Simulation summary

| formula | system | method | remark | result |
|---|---|---|---|---|
| non-crystalline Ga-Zn oxide of metal composition Ga:Zn = 1:1 | O atom (neighbours Ga at 1.97 Å (which has 4 O), Zn at 1.97 Å (4 O), Ga at 1.98 Å (4 O), Zn at 2.13 Å (4 O); 2.61 Å from the defect) at an O vacancy holding two H (charge 0; as two H on metals; the missing O was bonded to 2 Ga and 1 Zn; nearest metals Ga at 1.8 Å, Zn at 2.0 Å, Zn at 3.0 Å, Zn at 3.1 Å and Ga at 3.2 Å) | LAK on r²SCAN geometries | such values missed their lab check; a learned potential made the glass; includes a lasting rearrangement of the glass | quadrupole coupling C_Q of ¹⁷O 5.21 MHz; field-gradient asymmetry η 0.87 |
| non-crystalline In-Ga oxide of metal composition In:Ga = 2:1 | O atom (bonded to 1 In and 2 Ga at 1.84 to 2.04 Å), defect-free, quenched sample 6 | LAK on r²SCAN geometries | such values missed their lab check; a learned potential made the glass | quadrupole coupling C_Q of ¹⁷O 5.06 MHz |
| non-crystalline Ga-Zn oxide of metal composition Ga:Zn = 2:1 | O atom (bonded to 3 Ga; 3.41 Å from the defect) at interstitial H (charge -1; as H on metal; nearest metals Zn at 1.6 Å, Zn at 1.7 Å, Zn at 2.8 Å, Ga at 3.0 Å and Zn at 3.1 Å) | LAK on r²SCAN geometries | such values missed their lab check; a learned potential made the glass; usually not the lowest form at this charge | quadrupole coupling C_Q of ¹⁷O 4.89 MHz |
| amorphous In-Zn oxide (In:Zn = 5:1) | O atom (bonded to 4 In at 2.14 to 2.35 Å), defect-free, quenched sample 7 | LAK on r²SCAN geometries | such values missed their lab check; a learned potential made the glass | quadrupole coupling C_Q of ¹⁷O 3.37 MHz |
| non-crystalline In-Ga oxide of metal composition In:Ga = 1:2 | O atom (bonded to 2 In and 2 Ga at 1.85 to 2.25 Å), defect-free, quenched sample 4 | r²SCAN with semicore states | such values missed their lab check; a learned potential made the glass | quadrupole coupling C_Q of ¹⁷O 2.02 MHz |
| a-In–Ga–Zn–O with cation ratio In:Ga:Zn = 2:3:1 | O atom (bonded to 3 Ga at 1.87 to 1.92 Å), defect-free, quenched sample 8 | LAK on r²SCAN geometries | such values missed their lab check; a learned potential made the glass | quadrupole coupling C_Q of ¹⁷O 5.18 MHz |
| non-crystalline In-Ga oxide of metal composition In:Ga = 3:1 | O atom (bonded to 2 In and 2 Ga; 3.26 Å from the defect) at an O vacancy (charge 0; the missing O was bonded to 2 In and 1 Ga; nearest metals In at 1.6 Å, Ga at 1.6 Å, In at 2.3 Å, In at 3.2 Å and Ga at 3.5 Å) | r2SCAN | such values missed their lab check; a learned potential made the glass | quadrupole coupling C_Q of ¹⁷O 2.83 MHz; field-gradient asymmetry η 0.78 |
| non-crystalline In-Ga oxide of metal composition In:Ga = 1:5 | O atom (bonded to 1 In and 2 Ga; 3.77 Å from the defect) at interstitial H (charge -1; as a hydroxyl; nearest metals Ga at 2.4 Å, Ga at 2.7 Å, In at 2.7 Å, Ga at 2.8 Å and In at 3.2 Å) | HSE06 on r²SCAN geometries | such values missed their lab check; a learned potential made the glass; it may ionize in a larger cell; metals trap two of the electrons, and in HSE06 such forms are almost never as stable as charge +1 | quadrupole coupling C_Q of ¹⁷O 4.00 MHz |
| non-crystalline In-Zn oxide of metal composition In:Zn = 1:2 | O atom (bonded to 4 Zn; 2.82 Å from the defect) (the higher in coupling of 2 such) at interstitial H (charge -1; as H on metal; nearest metals Zn at 1.8 Å, In at 2.0 Å, Zn at 2.8 Å, Zn at 3.0 Å and In at 3.0 Å) | r2SCAN | such values missed their lab check; a learned potential made the glass; usually not the lowest form at this charge | quadrupole coupling C_Q of ¹⁷O 2.18 MHz; field-gradient asymmetry η 0.18 |
| amorphous Ga2O3 | O atom (bonded to 4 Ga at 1.95 to 2.10 Å), defect-free, quenched sample 7 | r²SCAN with semicore states | such values missed their lab check; a learned potential made the glass | quadrupole coupling C_Q of ¹⁷O 1.58 MHz |
| non-crystalline Ga-Zn oxide of metal composition Ga:Zn = 5:1 | O atom (bonded to 2 Ga and 1 Zn; to 3 Ga and 1 Zn without the defect; 3.84 Å from the defect) at an O vacancy with one H 2.8 Å away (charge -1; as H on metal; the missing O was bonded to 3 Ga; the metals nearest to the vacant site are Ga at 1.5 Å, Ga at 1.6 Å, Ga at 2.3 Å, Ga at 2.9 Å and Ga at 3.1 Å) | HSE06 on r²SCAN geometries | such values missed their lab check; a learned potential made the glass; metals trap two of the electrons | quadrupole coupling C_Q of ¹⁷O 5.31 MHz |
| a-In–Ga–Zn–O with cation ratio In:Ga:Zn = 5:1:6 | O atom (bonded to 2 In and 2 Zn; 2.99 Å from the defect) at an O vacancy (charge 0; the missing O was bonded to 3 In and 1 Zn; nearest metals Zn at 1.6 Å, In at 2.1 Å, In at 2.3 Å, In at 2.8 Å and In at 2.9 Å) | HSE06 on r²SCAN geometries | such values missed their lab check; a learned potential made the glass | quadrupole coupling C_Q of ¹⁷O 3.93 MHz |